formula  space group  method  bulk elastic modulus [GPa]
CdCu<sub>2</sub>SiS<sub>4</sub>  I-42m  DFT-r2SCAN  82